{"compound": "bare Ru(0001) surface", "system": "reaction Hf(NO3)4 → HfN4O12* (with its ring open) at a full inhibitor layer of butanethiol (bound by BuSH → C4H9S* + ½ H2; 5.7 per nm²), less one molecule per cell,, cell footprint 1.57 nm², gas pressure set to 10 Pa", "method": "transition-state theory on optB88-vdW//r²SCAN+rVV10", "remark": "not checked against measurements; from a constrained structure, not a true saddle; the adsorbed precursor is ionized, so this holds only at about one per cell; the inhibitors move aside, over an unknown barrier; the top may be a constrained point on the way into the layer; with estimated vibrations", "decadic logarithm of the rate coefficient in s⁻¹ for reaction out of the adsorbed state at 250 °C": 11.9}
{"compound": "bare W(110)", "system": "reaction [C4H9S]* + Hf(NMe2)4 → NMe2* + [C4H9S]Hf(NMe2)3 (Hf(NMe2)4 = tetrakis(dimethylamido)hafnium) at a full inhibitor layer of butanethiol (bound by BuSH → C4H9S* + ½ H2; 6.1 per nm²), less one molecule per cell,, 1.48 nm² cell", "method": "optB88-vdW//r²SCAN+rVV10", "remark": "not checked against measurements; from a constrained structure, not a true saddle; the reference layer relaxed to a lower form", "transition-state energy referenced to the reactants at infinite separation [eV]": 4.97, "energy barrier with respect to the adsorbed state [eV]": 5.84}
{"compound": "bare TiN(100) surface", "system": "trihydrido(trimethylamine)aluminium adsorbed, cell footprint 1.16 nm², gas pressure set to 10 Pa", "method": "transition-state theory on optB88-vdW//r²SCAN+rVV10", "remark": "not checked against measurements; its electronic state is in doubt", "log10 of the equilibrium fractional coverage by the intact molecule at 250 °C, ignoring reactions": 0.0}
{"compound": "amorphous HfO2 with 6.7×10¹⁴ OH/cm²", "system": "tetraisopropoxohafnium adsorbed, 2.39 nm² surface unit cell", "method": "transition-state theory on optB88-vdW//r²SCAN+rVV10", "remark": "not checked against measurements; one patch of a glass that a learned potential made", "Arrhenius activation energy of molecular desorption at 250 °C [eV]": 3.30, "common logarithm of k_des in s⁻¹ for the molecularly adsorbed species leaving intact at 150 °C": -15.8, "common logarithm of k_des in s⁻¹ for the molecularly adsorbed species leaving intact at 250 °C": -8.3, "common logarithm of k_des in s⁻¹ for the molecularly adsorbed species leaving intact at 350 °C": -3.2, "common logarithm of k_des in s⁻¹ for the molecularly adsorbed species leaving intact at 450 °C": 0.5}
{"compound": "amorphous SiO2 with 4.1 F per nm²", "system": "bis(ethylbenzene)molybdenum adsorbed, 1.45 nm² cell", "method": "optB88-vdW//r²SCAN+rVV10", "remark": "not checked against measurements; a structure isn't fully relaxed; one patch of a glass that a learned potential made; the slab has a lower form", "ΔE_ads for the molecularly adsorbed state (negative = stable) [eV]": -1.00}
{"compound": "β-Si3N4(0001) functionalized with Si-H (6.0 nm⁻²) and NH (6.0 nm⁻²)", "system": "reaction N-H* + HfCp(NMe2)3 → N-Hf(C5H5)(NMe2)2* + HNMe2 (HfCp(NMe2)3 = (cyclopentadienyl)tris(dimethylamido)hafnium), 1.50 nm² surface unit cell", "method": "optB88-vdW//r²SCAN+rVV10", "remark": "not checked against measurements; the gaseous product is hardly bound there", "adsorbed-product state energy with respect to the isolated reactants [eV]": 0.30}
{"compound": "wurtzite CoO(0001) with 5.7 bridging OH per nm² (a model of native cobalt oxide)", "system": "reaction O-H* + RuCpEt(CO)2 → O-Ru(C5H5)(CO)2* + C2H6 (RuCpEt(CO)2 = dicarbonyl(cyclopentadienyl)(ethyl)ruthenium), 1.40 nm² surface unit cell", "method": "rev-vdW-DF2//r²SCAN+rVV10", "remark": "not checked against measurements; this method nearly closes the oxide's gap", "adsorbed-product state energy with respect to the isolated reactants [eV]": -0.22, "reaction energy between isolated reactants and isolated products [eV]": 0.07, "product desorption energy [eV]": 0.30}
{"compound": "bare Cu(111)", "system": "reaction [C4H9S]* + Ru(EtCp)(dmpd) → dmpd* + [C4H9S]Ru(EtCp) (Ru(EtCp)(dmpd) = (2,4-dimethylpentadienyl)(ethylcyclopentadienyl)ruthenium) at a full inhibitor layer of butanethiol (bound by BuSH → C4H9S* + ½ H2; 6.1 per nm²), less one molecule per cell,, 1.48 nm² cell", "method": "rev-vdW-DF2//r²SCAN+rVV10", "remark": "not checked against measurements; an inhibitor lifts off the surface, over an unknown barrier; from a constrained structure, not a true saddle; its electronic state is in doubt", "transition-state energy referenced to the reactants at infinite separation [eV]": 4.62, "energy barrier with respect to the adsorbed state [eV]": 5.16}